Simulation summary

When Sc2S3 [R-3c] (biaxially strained by -0.8% in the (11-20) plane) is calculated with r2SCAN (remark: without LO-TO splitting), the highest phonon wavenumber at q = 0 (without LO–TO splitting) is 353 cm-1.
When TaWMo2S8 [P3m1] (with the lattice vectors of TaWV2S8) is calculated with rVV10 (remark: without LO-TO splitting), the highest phonon wavenumber at q = 0 (without LO–TO splitting) is 436 cm-1.